First-principles data

* monoclinic HfO₂, defect pair of La substituting for Hf and W substituting for Hf, charge 0, spin 1/2, about C1 symmetry, nucleus: Hf with 7 O at 2.04 to 2.22 Å, 3.38 Å from the atom with the most spin: hybrid DFT (HSE06) (remark: hardly checked against measurements for such a metal; the isotropic part lacks core polarization) principal ¹⁷⁷Hf hyperfine value (smallest in size) 23.9 MHz, principal ¹⁷⁷Hf hyperfine value (middle in size) 24.6 MHz, principal ¹⁷⁷Hf hyperfine value (largest in size) 26.7 MHz